Computed values

crystal; symmetry; case; method; remark; result
gas-phase dissociation Te(vinyl) → Te + C2H3; -; -; ωB97M-V//ωB97X-D3(BJ); not checked against measurements; D_0 2.66 eV
regular Hf atom (as a self-trapping site) near the interface of amorphous HfO2 on amorphous SiO2; -; 1.7 Å into the amorphous HfO2 from interface 1, at a site bonded to 6 O; r²SCAN; "one site in one model; shallow levels aren't counted"; "lowest-formation-energy charge state with the Fermi level at the valence band edge of amorphous HfO₂ 0.00 e; stable defect charge for the Fermi level at the bottom of the conduction band of amorphous HfO₂ -1 e"
ordered Hf₀.₅Zr₀.₅O₂; Pc; Pt at the Hf position, net spin 0 μB at charge -2 and 1 μB at charge -3, in a metastable form at charge -3; HISS; "one charge is never the lowest (negative U); the host also self-traps holes; such values missed their lab check"; vertical optical emission energy, defect to valence band, charge -3 before capture 3.90 eV
CH₃NCH₂* → CH₂NCH₂* + H* on Cu(111); -; -; non-spin-polarized r2SCAN+rVV10//rev-vdW-DF2 in VASP; "the same calculation in rev-vdW-DF2 missed its lab check; these minima needn't be the lowest"; "activation barrier of the forward step, referenced to the local minimum just before the saddle point 0.977 eV; reverse activation energy relative to the adjacent product-side local minimum 0.549 eV"